Simulation summary

Formula	Symmetry	Case	Theory	Remark	Result	experiment
Sc2Ni2Sn	Immm	-	PET-OMat-S (machine-learned potential)	-	compression modulus 105 GPa	-
In3Al2AsSb4	R3m	-	DFT (r2SCAN)	-	lowest ω_opt(Γ) (< 0 if imaginary) 28.88 cm⁻¹	-
MoO2Cl2	Pmc21	-	rVV10	-	maximum phonon frequency at Γ (simulation cell) 932.3 cm⁻¹	-
sphalerite ZnTe	-	+2.25% [110]/[001] shear strain	hybrid DFT (HSE06)	-	calculated E_g^dir 2.155 eV	unstrained ZnTe (F-43m): band gap 2.26 eV (bulk)
CaAuB	P-6m2	-	PET-OMat-S (machine-learned potential)	-	formation energy -0.14 eV per atom	-
RbK2LaBr6	R3	+0.5% biaxial strain in the (0001) plane	N12	-	calculated E_g^dir 3.255 eV	-
ZnCrF6	R-3	uniaxial strain ε = +2.4% along [0001]	hybrid DFT (HSE06)	-	largest on-site spin moment 1.737 Bohr magnetons; E(ε) − E(0) 1.471 meV/atom; uniaxial tensile stress (negative in compression) 1.572 GPa	-
La2Zn3Al	Cm	-	DFT (r2SCAN)	-	electron-phonon mass enhancement parameter λ 0.616; mean free path of electrons at 300 K 3.127 nm	-
BaHfSb2	R-3m	-	OFR2	-	average volume per atom 31.2 A^3/atom	-
Ca2Au3Si	R-3m	-	PET-MAD-S 1.6 (machine-learned potential)	without LO-TO splitting	highest optical phonon frequency at Γ 240 cm⁻¹	-
TaWSiC3	P3m1	-	DFT (r2SCAN)	-	formation energy 0.13 eV per atom	-
CuAuGaBO4	I-4	-	hybrid DFT (HSE06)	doubtful	calculated E_g^dir 0.840 eV	-